DFT results

S2 Sc3 (space group R-3m, rhombohedral), (01-15)-oriented surface
functional: DFT-r2SCAN
work function: 3.1 eV

Mo1 Ta3 (space group Immm, orthorhombic), (110)-oriented surface
functional: DFT-r2SCAN
work function: 4.2 eV

Cr2 Ni1 Te4 (space group Fd-3m, cubic), (211)-oriented surface
functional: DFT-r2SCAN
work function: 5.0 eV

A15 Nb₃Si, (211)-oriented surface
functional: DFT-r2SCAN
work function: 3.8 eV

Bi2 Pd3 Sr1 (space group C2/m, monoclinic), (100)-oriented surface
functional: r2SCAN+rVV10
work function: 4.2 eV

B2 Ta3 (space group P4/mbm, tetragonal), (210)-oriented surface
functional: DFT-r2SCAN
work function: 4.5 eV

Ga1 Ge2 Na6 (space group R-3m, rhombohedral), (01-15)-oriented surface
functional: r2SCAN+rVV10
work function: 2.7 eV

Hf1 Zn1 (space group Pm-3m, cubic), (211)-oriented surface
functional: r2SCAN+rVV10
work function: 4.0 eV

Y3HgS (space group Pnma), (101) surface
functional: DFT-r2SCAN
work function: 3.1 eV

Co3 Ga1 Mn2 (space group Cmmm, orthorhombic), (010)-oriented surface
functional: DFT-r2SCAN
work function: 4.6 eV

SmMnSi2 (space group Cmcm), (041) surface
functional: DFT-r2SCAN
work function: 4.0 eV

N1 O3 Zr8 (space group P2/m, monoclinic), (120)-oriented surface
functional: DFT-r2SCAN
work function: 3.2 eV